Computed values

A film, in (001) orientation, of Ni2AuCu8 (about 11 Å thick (on the ordered crystal's own axes), with Pt for the outermost Cu) was studied in BLYP, where its computed band gap Eg equals 0.00 eV.